DFT results

wurtzite beryllium monoxide in P6$_{3}$mc / r2SCAN / density: 3.03 g/cm³ / energy above competing phases: -2964 meV/atom / cohesive energy: 6.30 eV/atom; vs experiment: density 2.9 g/cm³ (ceramic, 99.5% BeO), cohesive energy 1175 kJ/mol (atomization energy of the solid, per formula unit)
Pd$_{4}$Al$_{3}$Ge in R3 / r2SCAN / magnetic moment: 0.0 μB per atom